Computed values

1. L21 MnCo2Al, point defect Pt_Co, 1 in 16: HSE06 density of states within about 0.4 eV of the Fermi level 0.428 states/eV per atom, spin polarisation near the Fermi level -26.65 %, net spin moment of the cell 42.49 μB, largest spin moment on one atom 3.528 μB
2. LaYGeSe (space group R3m), point defect P_Ge, 1 in 7: PBEsol density of states within about 0.4 eV of the Fermi level 0.286 states/eV per atom
3. Pd5Al2 (space group P-1): r²SCAN density of states within about 0.4 eV of the Fermi level 0.367 states/eV per atom
4. Ca3Cu (space group P4/mmm), Zr substituting for Ca (12-fold site), 1 in 24: r²SCAN+SOC density of states within about 0.4 eV of the Fermi level 0.958 states/eV per atom
5. Cr2GaSe4 (space group Fd-3m): r²SCAN density of states within about 0.4 eV of the Fermi level 0.328 states/eV per atom, spin polarisation near the Fermi level 67.59 %, largest spin moment on one atom 3.326 μB
6. Sc3AgIn2 (space group P4/mmm): PBEsol density of states within about 0.4 eV of the Fermi level 0.846 states/eV per atom
7. AgGa2Al5 (space group C2/m), point defect Pt_Ag, 1 in 4: OFR2 density of states within about 0.4 eV of the Fermi level 0.347 states/eV per atom
8. MnPt14Pd (space group P4/mmm), neutral Pt vacancy (site 2 of 5), 32-atom cell: HSE06 density of states within about 0.4 eV of the Fermi level 0.680 states/eV per atom, spin polarisation near the Fermi level -19.62 %, largest spin moment on one atom 4.361 μB